Calculated properties

r2SCAN+rVV10 predicts that the band of the bend of CH bonded to two C and Hf (the 2nd highest in wavenumber of 5 such; 2 modes per cell) at the reacting site after the step O-Hf(C5H5)2Cl* + H2O → O-Hf(C5H5)2(OH)* + HCl (earlier: HfCp2Cl2 binds at O-H and loses Cl as HCl) on alpha-cristobalite SiO<sub>2</sub> (101) surface carrying 4.9 × 10¹⁴ single silanols/cm² (slab model with a cell area of 1.6 nm²) (remark: not checked against measurements; the product may have lower forms) has an infrared intensity (per cell, field normal to the surface) of 0.0 km/mol. r2SCAN gives substitutional boron on the silicon site adjacent to substitutional lanthanum on the hafnium site in zircon-type HfSiO<sub>4</sub> (net charge 0 e) a Bader charge of O (one atom 1.1 Å from the defect's centre) of -0.79 e, a Bader charge of O (mean over 2 atoms 2.4 Å from the defect's centre) of -1.50 e, a Bader charge of O (one atom 2.5 Å from the defect's centre, the lower in value of 2 sorts there) of -1.47 e, a Bader charge of O (one atom 2.5 Å from the defect's centre, the higher in value of 2 sorts there) of -0.82 e, a Bader charge of O (one atom 2.6 Å from the defect's centre) of -1.47 e and a Bader charge of Si (one atom 2.7 Å from the defect's centre) of 3.19 e. PW6B95-D3(BJ)//ωB97X-D3(BJ) gives the metathesis reaction Hf(C<sub>2</sub>H<sub>5</sub>)F<sub>3</sub> + Zn(C<sub>2</sub>H<sub>5</sub>)<sub>2</sub> → Hf(C<sub>2</sub>H<sub>5</sub>)<sub>2</sub>F<sub>2</sub> + Zn(C<sub>2</sub>H<sub>5</sub>)F in the gas phase (remark: not checked against measurements) a reaction enthalpy at 298 K of 109.3 kJ/mol. rev-vdW-DF2 gives CH3C(CH)N adsorbed on Ni/Si-terminated NiSi(010) (axes b < a < c) a shortest bond from adsorbate C to surface Si of 1.89 Å, a shortest bond from adsorbate C to surface Ni of 2.17 Å, a shortest bond from adsorbate N to surface Si of 1.79 Å, a C-H bond length within the adsorbate of 1.10 Å, a longest C-C bond length within the adsorbate of 1.51 Å and a C-N bond length within the adsorbate of 1.39 Å. r2SCAN-D4//ωB97X-D3(BJ) gives the metathesis reaction SiH<sub>2</sub>F<sub>2</sub> + BH<sub>3</sub> → SiH<sub>3</sub>F + BH<sub>2</sub>F in the gas phase (remark: not checked against measurements) a reaction enthalpy at 298 K of 1.0 kJ/mol. r2SCAN+rVV10//rev-vdW-DF2 gives SiH3 adsorbed on Ru/Si-terminated CsCl-type RuSi(110) precovered with 8.2 Si per nm² (0.97 nm² cell) (remark: the same calculation in rev-vdW-DF2 missed its lab check on clean surfaces; a pose with a barely broken bond is lower; an adsorbed state may be short-lived) a formation energy (against SiH4(g) and H2(g)) of -0.80 eV and a change in adsorption energy from the clean surface (positive if weaker) of 0.66 eV. B3LYP-D4/C-PCM predicts that the first transition state in the aqueous oxidation of the Ge-Ge bond of Ge(OGeH3)3-GeH3 (a cluster model of germanium under its native oxide) by peracetic acid (3 further explicit waters, etchant at 1 mol/L, multistep oxidation; at this point: Ge-O forms and 2 H transfers) (remark: a structure keeps a stray imaginary mode; the vibrations don't confirm a saddle) has a Ge-Ge distance (bond to the leaving group) of 2.426 Å, a magnitude of the imaginary frequency of 23 cm-1, a Ge-O distance (forming bond) of 2.627 Å and an angle between the forming bond and the bond to the leaving group of 75 degrees. harmonic transition-state theory on rev-vdW-DF2 predicts that the bond-breaking step Si<sub>2</sub>H<sub>6</sub>* → SiH<sub>3</sub>SiH<sub>2</sub>* + H* on fluorine-precovered molybdenum (321), 10.8 F nm⁻² (periodic surface cell of 1.11 square nanometres) (remark: this method missed its lab check on clean surfaces' barriers; the saddle is mainly another motion than the bond's breaking) has a log10 of the reaction probability per collision from the gas (300 °C, if the layer doesn't block it) of 0.0. PBEsol gives the band of the torsion of SH bonded to Ge (one mode per cell) at the reacting site after the step S-H* + SiMe3(NMe2) → S-SiMe3* + HNMe2 on Ge(100)-(2×1), with one SH and one H on each dimer, and every SH on the same side of the row (1.3 nm² cell) (remark: not checked against measurements; the product may have lower forms; rough, from few k-points) an infrared intensity (per cell, summed over both in-plane directions) of 18 km/mol. optB88-vdW//rev-vdW-DF2 predicts that NH<sub>2</sub>NH adsorbed on the Rh(211) surface with 1.7 preadsorbed EtCp ligands per nm² (periodic surface cell of 1.78 square nanometres) (remark: the same calculation in rev-vdW-DF2 missed its lab check on clean surfaces; the clean surface was searched harder than the layer; the clean surface's cell may differ in width) has a change in adsorption energy from the clean surface (positive if weaker) of 0.20 eV. PBEsol in Quantum ESPRESSO on r2SCAN+rVV10 geometries gives a slab of Pca2_1 Hf<sub>0.5</sub>Zr<sub>0.5</sub>O<sub>2</sub>(001) in contact on both sides with the Co face of short-circuited CoSi<sub>2</sub>(001) electrodes (film: 8 cation layers of ordered alloy, electrodes: fluorite-type CoSi<sub>2</sub> strained to film, model: abrupt and single-domain, polarization reference: cubic fluorite) (remark: not checked against measurements; the electrode is strained by up to 5.1%) an out-of-plane electric field in the film (negative if it opposes the polarization) of 8.5 MV/cm. RPBE + transition-state theory with a kT/h prefactor predicts that a regular Si-O bond near the interface of Al2O3 on 4H-SiC(0001) (0.0 Å into the amorphous Al2O3 from interface 1, the Si face, (0001), of 4H-SiC against Al2O3, total charge 0, reaction: Si-O + H2 → Si-H + H-O) (remark: one path at one site in one model; not checked against measurements) has a log10 of the zero-point-corrected forward rate per second (at 125 °C) of -14.8, a log10 of the zero-point-corrected forward rate per second (at 400 °C) of -3.2, a log10 of the zero-point-corrected reverse rate per second (at 125 °C) of 2.0 and a log10 of the zero-point-corrected reverse rate per second (at 400 °C) of 6.7. DLPNO-CCSD(T)/CBS//B3LYP-D4 plus ωB97M-V/SMD solvation gives the Si-Si bond-breaking attack of NH<sub>2</sub>O⁻(aq) on the SiHF<sub>2</sub>-SiH<sub>3</sub> cluster model of silicon (plus 3 explicit H2O, etchant conc. 1 M, proceeding associatively) (remark: this method missed its lab check; in ωB97M-V/SMD it lies below a neighboring minimum, so is no barrier from that side) a Gibbs energy of the second transition state relative to the separated reactants (Si-O forms, 25 °C) of -9.3 kJ/mol and a Gibbs energy of the third transition state relative to the separated reactants (H transfer, 25 °C) of -1.3 kJ/mol. HSE06 ΔSCF on r2SCAN+rVV10 geometries gives a Cl atom (in Cl2Zr; bonded to Zr) of reacted ZrCl4 (split into Cl2Zr (on N and Si) and 2 × Cl (on Si)) on bare β-Si<sub>3</sub>N<sub>4</sub> (10-10) surface (coverage = 0.76/nm2) (remark: its lab check passed, but had no case like this; other products may be lower) a core-level Cl 2p3/2 binding energy (from the vacuum level of the adsorbate-free surface, calibrated to one measured line) of 205.09 eV. optB88-vdW on rev-vdW-DF2 geometries gives an ordered monolayer of the amine C18H39N (R-NH2 → RNH2*, R = octadecyl) on bare Ni(111) (5.5 molecules per nm², 2 per cell) (remark: not checked against measurements) a reaction energy per molecule (from the uncoated surface and the gas, negative if favourable) of -2.84 eV. HSE06 predicts that substitutional ruthenium on the titanium site in rutile TiO<sub>2</sub> (total magnetic moment 2 μB for q = +2 and 3 μB for q = +1) (remark: depends on the cell's size; such barriers missed their lab check, and real ones can be far lower) has a classical capture barrier from the configuration-coordinate curves (electron capture at charge +2) of 0.87 eV and a Marcus capture barrier (electron capture at charge +2) of 1.26 eV. r2SCAN+rVV10 gives one triplet O2 molecule in MgAl<sub>2</sub>O<sub>4</sub> (amorphous) (most stable site in a single supercell, center 2.47 Å from the nearest unperturbed host atom, shortest guest–host distance d(O–Al) = 2.32 Å, static) (remark: a learned potential made the glass; the search can miss sites where the gas takes an electron or reacts; the gas is partly an ion, which semilocal DFT favours) a Bader charge of the molecule of -0.37 e, a share of the free molecule's spin that stays on it of 0.85, a bond length in the molecule of 1.254 Å, a largest displacement of an atom of the glass of 0.31 Å and a strain energy of the glass of 0.29 eV. r2SCAN ΔSCF predicts that substitutional calcium on the gallium site adjacent to a native gallium interstitial in hexagonal GaN (charge 0, atom: N with 3 Ga at 1.89 Å and 1 Ca at 2.21 Å, 2.2 Å from the defect) (remark: such values missed their lab check) has a core-level N 1s binding-energy shift (relative to the perfect crystal) of -0.92 eV, an initial-state part of the N 1s shift (relative to the perfect crystal) of -1.04 eV and a final-state (screening) part of the N 1s shift (relative to the perfect crystal) of 0.12 eV. HSE06-D3(BJ)//r2SCAN+rVV10 predicts that the reaction ZrBr4* → ZrBr4(g) at the added Zr atom (originally bonded to 6 F) on β-ZrF<sub>4</sub>(100) with one extra ZrF<sub>4</sub> unit (in-plane supercell area: 1.54 nm2) (remark: not checked against measurements; a state may be metastable) has a desorption energy of the etch product of 1.34 eV. rev-vdW-DF2 gives a parallel bilayer of H-WTe2 on ZrS2 sliding from AbC AbA to AbC BcB stacking (sites lettered from the bottom, anions in capitals, strained to a common lattice) (remark: not checked against measurements) a lattice constant of 3.589 Å. HSE06 predicts that substitutional arsenic on the oxygen site in rhombohedral YOF (remark: a charge may not be stable; not checked against measurements) has an emission width at 300 K (hole capture at charge -1) of 0.61 eV. r2SCAN+rVV10 predicts that a Ga atom (in Cl2Ga; bonded to 2 Cl, and to 2 O of the surface) of the adsorbed product of the step O-H* + GaCl3 → O-GaCl2* + HCl on hydroxylated w-ZnO(0001) with a bridging OH coverage of 5.6 nm⁻² (coverage = 0.92/nm2) (remark: the slab has an unscreened polarization field; the product may have lower forms) has a shortest bond length Ga-Cl of 2.15 Å, a longest bond length Ga-Cl of 2.29 Å, a shortest bond length Ga-O (to the surface) of 1.77 Å, a longest bond length Ga-O (to the surface) of 1.90 Å and a height above the adsorbate-free surface's top heavy atom of 1.3 Å. r2SCAN+rVV10 on r2SCAN geometries predicts that the recoil ejection of H from the surface of reconstructed OH-terminated a-Al<sub>2</sub>O<sub>3</sub> surface (momentum imparted along the outward normal to the topmost atom, H, held to the surface by 1 H-O bond, 1.11 nm² surface cell at 0 K) (remark: not checked against measurements; a learned potential made the glass) has a frozen-atom removal energy (to take neutral H far away with every atom frozen) of 5.53 eV. r2SCAN with HSE06 band edges predicts that substitutional cerium on the boron site in monoclinic Al<sub>7</sub>BN<sub>8</sub> (Cm, monoclinic) (alloy with ordered site occupancies) (remark: less sure for a partly filled d or f shell; the host's gap may be too narrow; not checked against measurements) has a transition level above valence band (+1/0) of 2.58 eV and a transition level below conduction band (+1/0) of 2.50 eV.